DFT-PBEsol gives ScCuS₂ (space group P3m1) (uniaxially strained by +0.8% along [0001]) a mean strain normal to the load axis of -0.213 %.
DFT-r2SCAN gives K₂PdBr₄ (space group P4/mmm) (uniaxially strained by +3% along [001]) a mean strain normal to the load axis of -0.533 %.
DFT-PBEsol gives InGaN₂ (space group R-3m) (uniaxially strained by +2% along [0001]) a mean strain normal to the load axis of -0.394 %.
DFT-PBEsol gives ScAlN2 (space group P4/mmm) (+2.4% uniaxial strain along [110]) a mean strain normal to the load axis of -0.537 %.
DFT-PBEsol gives wurtzite SiC (uniaxially strained by +1.2% along [0001]) a mean strain normal to the load axis of -0.103 %.
DFT-PBEsol predicts that 2H-ZnS (uniaxially strained by -3% along [0001]) has a mean strain normal to the load axis of 0.791 %.
DFT-PBEsol gives GaBPSb (space group P3m1) (-1.5% uniaxial strain along [0001]) (remark: doubtful) a mean strain normal to the load axis of 0.192 %.
DFT-PBEsol predicts that Y₂C (space group R-3m) (uniaxially strained by +1.5% along [0001]) has a mean strain normal to the load axis of -0.157 %.
DFT-PBEsol predicts that α-LiAlO₂ (space group R-3m) (uniaxially strained by -1.5% along [0001]) has a mean strain normal to the load axis of 0.104 %.
DFT-PBEsol predicts that B2NP (space group P3m1) (+0.8% uniaxial strain along [1-100]) has a mean strain normal to the load axis of -0.109 %.
DFT-PBEsol gives B₂AsSb (space group R3m) (uniaxially strained by -0.75% along [0001]) a mean strain normal to the load axis of 0.097 %.
DFT-PBEsol gives hexagonal WC (uniaxially strained by -1.2% along [0001]) a mean strain normal to the load axis of 0.229 %.